Calculated properties

Sc6VTe2 (P-62m) was studied in PET-MAD-S 1.6 (machine-learned potential), where its isotropic shear modulus μ (Hill approximation) equals 33.36 GPa, its Young's modulus (Voigt–Reuss–Hill average) equals 84.22 GPa, its C11 equals 104.1 GPa, its C12 equals 48.36 GPa, its C13 equals 42.11 GPa and its C33 equals 70.70 GPa.
N_O in SnOS (P213) (1 out of 16) was studied in PBE, where its unit-cell parameter a equals 5.809 angstrom, its average nearest-neighbor distance at the 3-coordinate dopant site equals 2.169 angstrom and its volume change per atom equals 0.104 %.
NaTiNBr (R3m) was studied in MACE-MPA-0 (machine-learned potential), where its enthalpy of formation equals -1.12 eV/atom.
A neutral Mg vacancy in RbMgBO3 (P63/mmc) (36-atom cell) was studied in r2SCAN, where its net spin magnetization integrated over the cell equals 2 μ_B and its largest atomic spin magnetic moment equals 0.127 μ_B.
Within PBEsol, a neutral Ga vacancy (site 7 of 7) in InGa7As8 (P1) (32-atom cell, from the pure elements) is found to have a defect formation energy of 2.91 eV.
A (11-20)-oriented surface of V2AlC MAX phase (P63/mmc) (film 5.8 angstroms in thickness) was studied in PBEsol (remark: doubtful: the average over energy may be far from the value at the Fermi level itself, and can even change the other way), where its electronic density of states near the Fermi level (within about 0.2 eV) equals 0.599 states/eV per atom.
Ga4YInAl4N10 (Pm) was studied in SevenNet-0 (machine-learned potential), where its enthalpy of formation equals -0.59 eV/atom.
Mg2CdC3N6 (C2/m) was studied in LDA, where its average electron effective mass equals 1.02 mₑ.
CoPtNi (P2/m) was studied in PBE, where its smallest interatomic separation equals 2.531 angstrom.
A (001)-oriented surface of wulfenite (PbMoO4) (I41/a) (film 6.0 angstroms in thickness) was studied in PET-OMat-S (machine-learned potential), where its surface formation energy equals 0.16 J/m2.
Within SevenNet-l3i5 (machine-learned potential), Lu3AlO6 (R-3) is found to have an isotropic shear modulus μ (Hill approximation) of 75.34 GPa, a Young's modulus (Voigt–Reuss–Hill average) of 196.2 GPa, a C11 of 292.0 GPa, a C12 of 104.8 GPa, a C13 of 120.3 GPa and a C33 of 221.1 GPa.
Te substituting for As (site 2 of 3) in Ga5AlP3As3 (Pm) (1 in 6) was studied in WC (remark: doubtful: it includes the strain energy of another functional's geometry), where its energy of substitution equals 0.99 eV.